DFT results

* (101)-oriented alpha-cristobalite SiO2 with 4.9 Q3 Si-OH surface sites per nm², band of the bend of OH bonded to Si (the lower in wavenumber of 2 such; one mode per cell) at the reacting site after the step Ge-O-H* + Hf(NMe2)4 → Ge-O-Hf(NMe2)3* + HNMe2 (earlier: GeCl4 binds at O-H and loses Cl as HCl, then H2O replaces the grafted group's Cl with OH, releasing HCl (three times)), 1.6 nm² cell: rev-vdW-DF2 (remark: such values missed their lab check in r2SCAN+rVV10; the product may have lower forms) ν̃_harm 1022 cm⁻¹
* polar orthorhombic (Pca21) Hf0.5Zr0.5O2 with Lu on 6.25% of the cation sites and compensating vacancies on 1.56% of the O sites, clamped to the polar phase's (111) plane at +2% biaxial strain, in its own lowest orientation, one quasi-random Hf15Zr15Lu2O63 cell: HSE06 on r2SCAN+rVV10 geometries (remark: not checked against measurements) energy relative to the polar orthorhombic Pca2_1 film 0.0 meV per formula unit
* atomic I coadsorbed with a pre-existing Cl adlayer (9.0 atoms nm⁻²) on Si-terminated CoSi2(111), 1.12 nm² cell: rev-vdW-DF2 (remark: the surface itself rearranges; the layer rearranges into a higher form than its reference, and a lower one may exist; may include a further rebuilding of the surface) net atoms-in-molecules (AIM) charge of the adsorbate -0.31 e, adsorption-induced work function shift Δφ -0.22 eV, maximum harmonic vibrational wavenumber of the adsorbate 125 cm⁻¹
* Ti2CN (I4_1/amd, No. 141), La at the Ti position, an ordered alloy: RPBE on r2SCAN geometries (remark: not checked against measurements) heat of solution of lanthanum (references: bulk La and bulk Ti) 5.65 eV